SiN(ads) on Si-terminated MoSi$_2$(112), tetragonal phase was studied in rev-vdW-DF2 (remark: the surface itself rearranges), where its q$_{Bader}$(ads) equals -1.42 e, its work function shift on adsorption at 1 adsorbate per 1.24 nm² equals 0.08 eV and its wavenumber of the stiffest harmonic adsorbate mode equals 651 cm^-1.
Within r2SCAN+rVV10, rutile TiO2 with 1 Sc for Ti and 1 V for Ti in 8 formula units (lowest arrangement found, stress-free, space group P1, the ideal rutile cell's axes a ≤ b) (remark: not checked against measurements) is found to have a cell length a of 4.620 Å, a lattice parameter b of 4.623 Å, a c-axis lattice constant of 2.969 Å, a formula-unit volume of 31.70 Å^3 and a largest absolute difference between a cell angle and 90° of 0.6 deg.
gaseous PMe2(OSiMe3) (name: dimethyl(trimethylsiloxy)phosphine) was studied in ωB97X-D3(BJ), where its center–ligand internuclear distance R(P–C) equals 1.830 Å, its P-O internuclear distance equals 1.647 Å, its C-P-C bond angle equals 99 deg and its angle between the P–C and P–O bonds equals 99 deg.
A C atom (bonded to 2 H and 2 C) of intact adsorbed CpH on pristine NiAl (110) facet (areal coverage of 1.08 per square nanometer) was studied in RPBE ΔSCF on r2SCAN+rVV10 geometries (remark: not checked against measurements), where its core-level C 1s binding-energy shift (relative to C bonded to 2 H and 2 C in gaseous CpH, after adding the adsorbate-free surface's work function) equals -1.40 eV.
a pair of neutral Rb and Re atoms in vacuum (most stable electronic state found, E = 0 for the dissociated atoms) was studied in scalar-relativistic PBE0 (remark: not checked against measurements; lacks spin-orbit coupling, which matters here), where its interaction energy ΔE$_{int}$ at 1.1 Å equals 145.7 eV, its interaction energy ΔE$_{int}$ at 1.2 Å equals 94.35 eV, its interaction energy ΔE$_{int}$ at 1.3 Å equals 62.01 eV, its interaction energy ΔE$_{int}$ at 1.4 Å equals 41.25 eV, its interaction energy ΔE$_{int}$ at 1.5 Å equals 27.41 eV and its interaction energy ΔE$_{int}$ at 1.6 Å equals 18.13 eV.
An In atom (bonded to 5 O; to 6 O without the defect; 2.52 Å from the defect) at an O vacancy (charge +2; the missing O was bonded to 2 In, 1 Ga and 1 Zn; nearest metals Ga at 2.1 Å, In at 2.4 Å, In at 2.5 Å, Zn at 2.7 Å and In at 3.0 Å) in amorphous In-Ga-Zn oxide (In:Ga:Zn = 4:2:3) was studied in r2SCAN (remark: such values missed their lab check, which had only other elements; a learned potential made the glass), where its C_Q(¹¹⁵In) equals -133 MHz and its electric field gradient asymmetry parameter equals 0.85.
Within RPBE//r2SCAN+rVV10, the reaction Zr* + 4 F* + 3 SiCl4(g) → ZrFCl3(g) + 3 SiFCl3(g) at the added Zr atom (originally bonded to 6 F) on β-ZrF$_4$(100) bearing one additional ZrF$_4$ unit (surface unit cell of 1.54 nm²) (remark: r2SCAN+rVV10 missed its lab check on which materials etch) is found to have a ΔE$_{rxn}$ per atom removed (overall reaction) of -0.87 eV.
Within rev-vdW-DF2, the band of the Al-O stretch of OH bonded to two Al (mixed with the motion of the slab's own bonds; 2 modes per cell) at the reacting site after the step O-H* + O-HfCl3* → (O)2HfCl2* + HCl (earlier: HfCl4 binds at O-H and loses Cl as HCl) on OH-terminated α-Al$_2$O$_3$(0001) with 15.3 bridging OH nm⁻² (1.4 nm² supercell) (remark: such values missed their lab check in r2SCAN+rVV10; the product may have lower forms; less sure, as it couples to atoms that were held) is found to have an intensity-weighted ⟨ν̃_harm⟩ of 653 cm^-1.
adsorbed SiI$_2$(CH$_3$)$_2$ on Mo(110) was studied in RPBE//rev-vdW-DF2 (remark: the same calculation in rev-vdW-DF2 missed its lab check; some starts fell apart, so it may be short-lived), where its adsorption energy (negative values indicate binding) equals -0.21 eV and its ΔE$_f$ [CH$_4$(g)/SiH$_4$(g)/HI(g)/H$_2$(g) reference] equals -0.97 eV.
Within scalar-relativistic Hartree-Fock, a pair of neutral B and Ar atoms in vacuum (most stable electronic state found, E = 0 for the dissociated atoms) (remark: not checked against measurements) is found to have an interaction energy ΔE$_{int}$ at 1.3 Å of 9.037 eV, an interaction energy ΔE$_{int}$ at 1.4 Å of 6.416 eV, an interaction energy ΔE$_{int}$ at 1.5 Å of 4.760 eV, an interaction energy ΔE$_{int}$ at 1.6 Å of 3.647 eV, an interaction energy ΔE$_{int}$ at 1.8 Å of 2.282 eV and an interaction energy ΔE$_{int}$ at 2 Å of 1.455 eV.
Within RPBE ΔSCF on r2SCAN+rVV10 geometries, a Cl atom (bonded to Zr, and to Ru of the surface; one of 2 alike) of intact adsorbed ZrCl4 on clean Ru(0001) surface (areal coverage of 0.99 per square nanometer) (remark: not checked against measurements) is found to have a BE(Cl 2p3/2) + Φ(adsorbate-free surface) − BE(Cl 2p3/2, Cl bonded to Zr in ZrCl$_4$ gas) of -2.39 eV.
An In atom (bonded to 4 O; 3.34 Å from the defect) at an O vacancy holding one H (charge +1; as H on metal; the missing O was bonded to 3 In and 1 Zn; nearest metals In at 1.9 Å, In at 2.5 Å, Zn at 2.6 Å, In at 2.7 Å and In at 3.3 Å) in amorphous phase of In-Ga-Zn-O with 2:1:1 cation stoichiometry was studied in r2SCAN (remark: not checked against measurements; a learned potential made the glass; includes a lasting rearrangement of the glass; without the cell's charged background, about 0.2 eV higher per unit of positive charge; with the core hole its sign may differ), where its initial-state In 1s core-level shift (CLS) from the mean In binding energy in the defect-free film equals 0.56 eV and its In 1s binding energy shift in the initial-state approximation, relative to the same atom without the defect equals 0.11 eV.